At the PBEsol level, rhombohedral GeSi4 (space group No. 160) ((10-10)-plane biaxial strain: +1%) (remark: doubtful: the gap is so narrow that the bands may be inverted) shows an average electron effective mass of 0.26 m₀. At the PBEsol level, orthorhombic YScAlN3 (space group No. 65) (remark: doubtful: the gap is so narrow that the bands may be inverted) shows an average electron effective mass of 0.16 m₀. According to LDA, trigonal zirconium disulphide (space group No. 164) has an average electron effective mass of 0.52 m₀. According to PBEsol, cubic BaCaTi2O6 (space group No. 225) ((111)-plane biaxial strain: -1.5%) (remark: doubtful: the result may have an error that comes from the set-up or the analysis) has an average electron effective mass of 0.54 m₀. At the GLLB-SC level, trigonal Zn6S5Se (space group No. 156) ((0001)-plane biaxial strain: -3%) shows an average electron effective mass of 0.20 m₀. According to r²SCAN, TaVO5 (space group Pmm2) (+3% shear strain between [010] and [001]) has an average electron effective mass of 2.25 m₀. According to LDA, rhombohedral Ta2Mo2O11 (space group No. 166) (ε = +2.25% along [11-20], all other strain components zero) has an average electron effective mass of 0.67 m₀. At the r²SCAN level, orthorhombic lead(II) zirconate (space group No. 38) (uniaxial [010] strain of -2%) shows an average electron effective mass of 0.36 m₀. At the r²SCAN level, rhombohedral InGa2AlO6 (space group No. 146) (uniaxial [0001] strain of +1.5%) shows an average electron effective mass of 0.27 m₀. According to r²SCAN, monoclinic sodium metabismuthate (space group No. 12) has an average electron effective mass of 0.39 m₀. According to PBE+D3(BJ), rhombohedral In3GaSe2S2 (space group No. 160) ((0001)-plane biaxial strain: -1%) has an average electron effective mass of 0.12 m₀. According to r²SCAN, monoclinic iodic anhydride (space group No. 14) (+3% biaxial strain parallel to (010), zero out-of-plane strain) has an average electron effective mass of 0.89 m₀. At the PBEsol+D3(BJ) level, Al4SbAs3 (space group P-43m) shows an average electron effective mass of 0.16 m₀. According to r²SCAN, In2Al5AsSb4P2 (space group Cm) has an average electron effective mass of 0.40 m₀. According to LDA, trigonal Cd3HgZn2S6 (space group No. 156) has an average electron effective mass of 0.08 m₀. At the LDA level, a 2D sheet of germanium(II) sulfide shows an average electron effective mass of 0.10 m₀. At the LAK level, Pb2BiTaO6 (space group R-3) shows an average electron effective mass of 0.62 m₀. At the PBE level, monoclinic aluminum orthotantalate (space group No. 12) shows an average electron effective mass of 1.19 m₀. According to PBEsol+D3(BJ), trigonal In9Ga3Se6TeS5 (space group No. 157) has an average electron effective mass of 0.10 m₀. At the r²SCAN level, orthorhombic In3Al2P2Sb3 (space group No. 44) shows an average electron effective mass of 0.06 m₀. At the PBE level, orthorhombic KCuZrS3 (space group No. 63) (remark: doubtful) shows an average electron effective mass of 0.76 m₀. According to GLLB-SC, PbZrO2Se (space group P4/mmm) has an average electron effective mass of 0.16 m₀. According to PBEsol, monoclinic TiGeSiO6 (space group No. 3) (ε = -3% along [010], all other strain components zero) has an average electron effective mass of 3.14 m₀. According to PBEsol+U, tetragonal magnesium titanium trioxide (space group No. 99) has an average electron effective mass of 0.54 m₀.